Calculated properties

We ran r²SCAN on Mg14ZrAl in Amm2 and found that its Drude plasma frequency is 3.96 eV, its rms electron group velocity at E_F is 5.23 ×10⁵ m/s, its product of electrical resistivity ρ and carrier mean free path λ is 18.1 ×10⁻¹⁶ Ω m², its lowest plasma frequency ω_p is 3.38 eV, its maximum plasma frequency is 4.24 eV and its ρλ along the most favorable axis is 16.7 ×10⁻¹⁶ Ω m².